DFT results

Rh2NiBa2 (space group Immm) by r2SCAN => ρλ figure of merit along the worst transport axis 96.4 ×10⁻¹⁶ Ω m²
GeH2At2 (space group C2/m) by r²SCAN+rVV10 => occupation n_6p per At atom 5.0, VBM-referenced center of mass of the occupied At 6p partial DOS -1.85 eV
Fe8W3Zr (space group P3m1) by r2SCAN => E_f 0.09 eV atom⁻¹
Ti2TaZn2 (space group I4/mmm) by r2SCAN => mean atomic volume 16.1 A^3/atom
Sc3Zr3FeTe2 (space group P-62m) by r2SCAN (remark: With all its spins parallel, the crystal lies 32 meV per spin above this order in r2SCAN, which is far more than in the model. So its spins don't follow the model, and none of these values can be relied on) => ⟨μ_spin(Fe)⟩ including induced moments 1.5 Bohr magnetons
CuPd8Si2 (space group C2/m) by r2SCAN => real part of the dielectric function at 633 nm -6.2, imaginary dielectric function ε_2(633 nm) 17
Tl3IBr2 (space group P-3m1) by r²SCAN+rVV10 => occupation n_6s per Tl atom 2.0, VBM-referenced center of mass of the occupied Tl 6s partial DOS -4.07 eV, occupation n_6p per Tl atom 0.9, occupation n_5p per I atom 5.2, VBM-referenced center of mass of the occupied I 5p partial DOS -1.61 eV, occupation n_4p per Br atom 5.4
Sn4RuNi (space group I4/mcm) by r2SCAN => occupation n_5p per Sn atom 2.6, occupied Sn 5p band centre relative to E_F -3.77 eV
Mo4Ta5 (space group P-3m1) by r2SCAN => reflectivity for light of wavelength 450 nm 53 %, reflectivity for light of wavelength 550 nm 55 %, reflectivity for light of wavelength 633 nm 56 %, reflectivity for light of wavelength 650 nm 56 %
PbSr3Na2O6 (space group C2/m) by HSE06 => calculated bandgap energy 2.88 eV
Co6Y12Ca (space group Im-3) by r²SCAN+SOC => orbital moment μ_L of Y for spins parallel to the a axis -0.004 Bohr magnetons, orbital moment μ_L of Co for spins parallel to the a axis 0.043 Bohr magnetons
Sn2PuKCl8 (space group P-1) by r²SCAN+U => E_f -1.73 eV atom⁻¹
Ni10GeB3 (space group Fm-3m) by r2SCAN => zz component of the Ge electric-field-gradient tensor in its principal axis system 0.00 ×10²¹ V/m², zz component of the B electric-field-gradient tensor in its principal axis system 0.06 ×10²¹ V/m², electric field gradient asymmetry η at the boron nucleus 0.00, B quadrupolar coupling constant C_Q (absolute value) 0.062 MHz, highest B NQR frequency 0.031 MHz
KNiAu3(CN)6 (space group P312) by r2SCAN => ⟨V_Bader⟩(K) 20.9 Å^3, ⟨V_Bader⟩(Ni) 8.6 Å^3, ⟨V_Bader⟩(Au) 26.4 Å^3, ⟨V_Bader⟩(C) 11.8 Å^3, ⟨V_Bader⟩(N) 19.0 Å^3
CaCrF5 (space group P212121) by r²SCAN+U => ⟨V_Bader⟩(Ca) 12.0 Å^3, ⟨V_Bader⟩(Cr) 7.5 Å^3, ⟨V_Bader⟩(F) 14.0 Å^3
CaAc2NpO6 (space group P21/c) by r²SCAN+U => first-neighbor distance r(Np–O) 2.23 Å, first-neighbor distance r(Ca–O) 2.34 Å, first-neighbor distance r(Ac–O) 2.47 Å